Formula; Space group; Case; Method; Remark; Result
monoclinic zirconia; -; chlorine on the oxygen site adjacent to scandium on the zirconium site, charge +1, spin 1/2, on the O site with 3 Zr at a mean 2.09 Å, about C1 symmetry, nucleus: O with 2 Zr at 2.18 to 2.26 Å, 1 Sc at 2.30 Å and 1 Cl at 2.40 Å, with the most spin; HSE06; this charge is never the stable one; "isotropic ¹⁷O hyperfine constant A_iso -49.1 MHz; ¹⁷O dipolar hyperfine coupling T (A∥ = a_iso + 2T) -121 MHz; ¹⁷O quadrupolar coupling constant CQ -13.5 MHz; nuclear quadrupole coupling asymmetry η 0.11; site spin magnetisation (Voronoi-cell integration) 0.793 electrons; PAW-sphere s spin population of the atom 0.012 electrons"
HZO; Pc; aluminum on the hafnium site adjacent to tungsten on the hafnium site, polar orthorhombic phase, Hf and Zr in alternate (001) planes, charge -1, spin 1, about C1 symmetry, nucleus: O with 1 W at 2.09 Å, 2 Zr at 2.14 to 2.29 Å and 1 Hf at 2.25 Å, 2.09 Å from the atom with the most spin; r2SCAN on HSE06 geometries; in a test radical the isotropic part was over 25% off the all-electron value; "isotropic ¹⁷O hyperfine constant A_iso -2.27 MHz; ¹⁷O dipolar hyperfine coupling T (A∥ = a_iso + 2T) 1.74 MHz"
ZrSiO4; I41/amd; Al on Si's site, charge 0, spin 1/2, about Cs symmetry, nucleus: O with 1 Si at 1.63 Å and 2 Zr at 2.13 to 2.31 Å, 2.8 Å from the atom with the most spin, mean of 2 alike; r2SCAN on HSE06 geometries; "a lower, rearranged state exists; in a test radical the isotropic part was over 25% off the all-electron value"; "isotropic ¹⁷O hyperfine constant A_iso -5.84 MHz; ¹⁷O dipolar hyperfine coupling T (A∥ = a_iso + 2T) -6.70 MHz"
α-quartz silica; -; boron on the silicon site adjacent to sulfur on the oxygen site, charge +2, spin 1/2, about C1 symmetry, nucleus: O with 2 Si at 1.60 to 1.65 Å, 2.97 Å from the atom with the most spin; PBEsol on HSE06 geometries; -; "isotropic ¹⁷O hyperfine constant A_iso -10.2 MHz; ¹⁷O dipolar hyperfine coupling T (A∥ = a_iso + 2T) -2.52 MHz; ¹⁷O quadrupolar coupling constant CQ -5.30 MHz; site spin magnetisation (Voronoi-cell integration) 0.017 electrons"
magnesium oxide; -; nitrogen on the oxygen site adjacent to nitrogen on the oxygen site, charge +2, spin 1, about D2h symmetry, nucleus: O with 6 Mg at 2.06 to 2.17 Å, 3.41 Å from the atom with the most spin, mean of 8 alike; HSE06; -; "isotropic ¹⁷O hyperfine constant A_iso -0.36 MHz; ¹⁷O dipolar hyperfine coupling T (A∥ = a_iso + 2T) -0.41 MHz; ¹⁷O quadrupolar coupling constant CQ -0.81 MHz; nuclear quadrupole coupling asymmetry η 0.65; site spin magnetisation (Voronoi-cell integration) 0.003 electrons; site-projected net spin of p character (PAW sphere) 0.003 electrons"
m-hafnium oxide; -; niobium on the hafnium site, charge 0, spin 1/2, about C1 symmetry, nucleus: O with 1 Nb at 2.00 Å and 2 Hf at 2.07 to 2.13 Å, 2.0 Å from the atom with the most spin; DD-PBE0 on HSE06 geometries; -; "isotropic ¹⁷O hyperfine constant A_iso 4.05 MHz; ¹⁷O dipolar hyperfine coupling T (A∥ = a_iso + 2T) -3.66 MHz; site spin magnetisation (Voronoi-cell integration) 0.027 electrons"
cubic indium oxide; -; aluminum on the indium site adjacent to aluminum on the indium site, charge +1, spin 1/2, on the In site with 6 O at a mean 2.18 Å and the In site with 6 O at a mean 2.19 Å, about C1 symmetry, nucleus: O with 1 Al at 2.13 Å, 3 In at 2.17 to 2.22 Å and 1 O at 2.34 Å, 2.34 Å from the atom with the most spin; DD-PBE0 on HSE06 geometries; -; "isotropic ¹⁷O hyperfine constant A_iso -42.6 MHz; ¹⁷O dipolar hyperfine coupling T (A∥ = a_iso + 2T) -38.2 MHz; ¹⁷O quadrupolar coupling constant CQ -4.01 MHz; site spin magnetisation (Voronoi-cell integration) 0.231 electrons"
tetragonal hafnium silicate; I41/amd; titanium on the hafnium site adjacent to the silicon vacancy, charge -3, spin 1/2, about Cs symmetry, nucleus: O with 2 Hf at 1.92 to 1.97 Å, 2.6 Å from the atom with the most spin; r2SCAN on HSE06 geometries; in a test radical the isotropic part was over 25% off the all-electron value; "isotropic ¹⁷O hyperfine constant A_iso -10.3 MHz; ¹⁷O dipolar hyperfine coupling T (A∥ = a_iso + 2T) -4.54 MHz"